Simulation summary

Ag2AuF (P4/mmm) by r²SCAN -> g(E_F) 0.14 per eV per atom
monoclinic Ag3 Br2 F6 Pb1 (C2/m) by r²SCAN -> g(E_F) 0.38 per eV per atom
monoclinic Ag2 Ca8 Rh1 (C2/m) by r²SCAN -> g(E_F) 0.76 per eV per atom
tetragonal Al4 Ge1 Rh1 (I4₁/amd) by r²SCAN -> g(E_F) 0.27 per eV per atom
cubic Laves phase NbBe₂ by r²SCAN -> g(E_F) 0.46 per eV per atom
Sc6Co2Si (Immm) by r²SCAN -> g(E_F) 0.45 per eV per atom
triclinic Au7 Pd4 Zr1 (P-1) by r²SCAN -> g(E_F) 0.36 per eV per atom
hexagonal H2 La1 Pt1 Sn1 (P6₃/mmc) by r²SCAN -> g(E_F) 0.24 per eV per atom
Co13Ni3 (Amm2) by r²SCAN -> g(E_F) 0.73 per eV per atom
orthorhombic Mn1 Pd14 Zn1 (Amm2) by r²SCAN -> g(E_F) 1.06 per eV per atom
NbFe2Pt (P4/mmm) by r²SCAN -> g(E_F) 0.48 per eV per atom
orthorhombic Fe1 Ir1 Rh4 (Pmmm) by r²SCAN -> g(E_F) 1.25 per eV per atom